hexagonal MoSbF (P-6m2); rev-vdW-DF2; heat of formation: -0.4 eV per atom
trigonal In2MnGeTe5 (P3m1); GGA-PBEsol (remark: doubtful: it includes the strain energy of another functional's geometry); heat of formation: -0.2 eV per atom